First-principles data

According to DFT-PBEsol, BiScH6 in Fm-3m has an electron band mass of 1.38 m_0.
At the DFT-PBE level, HfZr2TiO8 in P2 (at 3 GPa) shows an electron band mass of 0.80 m_0.